{"formula": "β-Ga₂O₃", "case": "pair made of substitutional Ti on the Ga site and substitutional Hf on the Ga site", "xc": "HSE06", "binding energy of the complex (positive if bound) for Fermi level at the host's own trapped hole's level [eV]": -0.30, "binding energy of the complex (positive if bound) for E_F = E_v + E_g/2 [eV]": -0.30, "binding energy of the complex (positive if bound) for n-type limit, E_F = E_c [eV]": 0.08, "binding energy of the complex (positive if bound) for neutral defects [eV]": 0.08}